{"formula": "H interstitial solute at the Sigma 5 (310) symmetric tilt grain boundary with tilt axis [001] in CsCl-type RuAl", "case": "one impurity atom per 0.84 nm²", "xc": "DFT-PBEsol", "remark": "not checked against measurements", "ground-state-site segregation energy from an interstitial site in bulk RuAl (negative if energetically favourable) [eV]": -0.49}